gas-phase dissociative electron attachment e⁻ + InMe2(SiCl3) → InMe2 + SiCl3⁻ by B2GP-PLYP-D3(BJ)//ωB97X-D3(BJ) (remark: not checked against measurements) → minimum energy thermochemically required for the reaction at 0 K -0.01 eV